{"formula": "hexagonal LaPt₃Al₂", "sg": "P6/mmm, hexagonal", "case": "+4.5% shear strain between [0001] and [11-20]", "xc": "r2SCAN", "lowest zone-center optical phonon frequency (negative if imaginary) [cm⁻¹]": 11.83}
{"formula": "La3YO", "sg": "Pm-3m", "case": "at 1.5 GPa", "xc": "r2SCAN", "lowest zone-center optical phonon frequency (negative if imaginary) [cm⁻¹]": 86.79}
{"formula": "tetragonal Sc₃Ni₂Ga", "sg": "P4/mmm, tetragonal", "xc": "BEEF-vdW", "mean atomic volume [Å3/atom]": 17.0}
{"formula": "trigonal HfSeTe", "sg": "P3m1, trigonal", "case": "+1% biaxial strain in the (0001) plane", "xc": "SCAN+rVV10", "energy relative to the unstrained structure [meV/atom]": 1.331, "mean in-plane stress (negative in compression) [GPa]": 0.932}
{"formula": "orthorhombic ZnNi₂In", "sg": "Pmm2, orthorhombic", "case": "on the lattice of ZnPt2In", "xc": "HSEsol", "N(E) within ~0.2 eV of E_F [states/eV per atom]": 0.362, "Fermi velocity averaged over the Fermi surface [10⁵ m/s]": 8.062}
{"formula": "monoclinic yttrium sesquiselenide", "sg": "C2/m, monoclinic", "xc": "PET-OMAD-S (machine-learned potential)", "mean atomic volume [Å3/atom]": 27.7}
{"formula": "orthorhombic distrontium cuprate", "sg": "Immm, orthorhombic", "case": "-2% uniaxial strain along [001]", "xc": "HSE06", "N(E) within ~0.2 eV of E_F [states/eV per atom]": 0.085, "energy relative to the unstrained structure [meV/atom]": 3.195, "uniaxial stress (tension positive) [GPa]": -3.651}
{"formula": "orthorhombic aluminium telluride", "sg": "Imm2, orthorhombic", "xc": "r2SCAN", "lowest zone-center optical phonon frequency (negative if imaginary) [cm⁻¹]": 40.58, "directionally averaged lattice thermal conductivity κ_L at 300 K [W/mK]": 6.693, "orientation-averaged phonon thermal conductivity at 300 K for isotopically pure material [W/mK]": 7.008}
{"formula": "rhombohedral Mg₂Zn₃Se₄Te", "sg": "R3m, rhombohedral", "case": "-2.4% uniaxial strain along [1-100]", "xc": "r2SCAN", "energy relative to the unstrained structure [meV/atom]": 2.893, "uniaxial stress (tension positive) [GPa]": -1.499}
{"formula": "rhombohedral cadmium cyanamide", "sg": "R3̄m, rhombohedral", "case": "+1% biaxial strain in the (0001) plane, other dimensions held", "xc": "MN12-SX", "calculated E_g (direct) [eV]": 3.230}
{"formula": "tetragonal YHfGa₆", "sg": "P4/mmm, tetragonal", "xc": "MS2", "formation energy from the elements [eV per atom]": -0.53}
{"formula": "rhombohedral GeSi₃C₃Sn", "sg": "R3m, rhombohedral", "xc": "OFR2", "N(E) within ~0.2 eV of E_F [states/eV per atom]": 0.123}
{"formula": "orthorhombic Pb₂SnSTeSe", "sg": "Imm2, orthorhombic", "xc": "HSE06", "shortest center-to-vertex distance in the S coordination polyhedron [Å]": 2.891, "maximum first-shell bond length around sulfur [Å]": 3.114}
{"formula": "cassiterite (stannic oxide)", "case": "+1.2% uniaxial strain along [100]", "xc": "rigid-ion Morse (force field)", "energy relative to the unstrained structure [meV/atom]": 0.970, "uniaxial stress (tension positive) [GPa]": 2.182}
{"formula": "tetragonal Cs₂Na₂OI₂", "sg": "I4/mmm, tetragonal", "xc": "PBEsol", "CBM effective mass [m_e]": 0.30}
{"formula": "hexagonal ordered Si₀.₅Sn₀.₅", "sg": "P6̄m2, hexagonal", "case": "-1% biaxial strain in the (0001) plane", "xc": "r2SCAN", "lattice constant a [Å]": 4.190, "lattice constant c [Å]": 7.016, "calculated density [g/cm^3]": 4.570, "mean distance to the closest neighbouring atom [Å]": 2.475, "shortest center-to-vertex distance in the Si coordination polyhedron [Å]": 2.365, "maximum first-shell bond length around silicon [Å]": 2.584}